Zr<sub>2</sub>Ni<sub>2</sub>Sn (100) (P4<sub>2</sub>/mnm), 10.5-Å-thick slab | PET-OMat-S (machine-learned potential) | surface energy 1.7 J/m2
MoNi<sub>2</sub>Zn (110) (P4/mmm), 7.4-Å-thick slab | PET-OMat-S (machine-learned potential) | surface energy 2.2 J/m2
Sc<sub>3</sub>Ru<sub>2</sub>Co (C2/m), Mo<sub>Ru</sub> center, substitution level 1/8 | r²SCAN | substitutional energy 2.3 eV
Ca2Pt7GaSi3 (I-4m2), Hf substituting for Ca, 1 in 4 | r2SCAN+SOC | density of states within about 0.4 eV of the Fermi energy 0.298 states/eV per atom
Pd2Cu7 (P-31m), (11-20) surface, 4.5 Å film | LDA (remark: doubtful: it includes the strain energy of another functional's geometry) | surface energy 2.2 J/m2
SrPd4Si2 (P42/mnm), neutral Pd vacancy, 28-atom cell, from the pure elements | r2SCAN+SOC (remark: doubtful: it includes the strain energy of another functional's geometry) | defect formation energy 2.0 eV
Y2CuTe, (010) film, about 11 Å thick (on the ordered crystal's own axes), with S for the outermost Te | WC | calculated energy band gap 0.0 eV
Zr<sub>2</sub>Nb<sub>2</sub>C<sub>3</sub> (001) (C2/m), 5.3-Å-thick slab | LDA | density of states within about 0.2 eV of the Fermi energy 0.812 states/eV per atom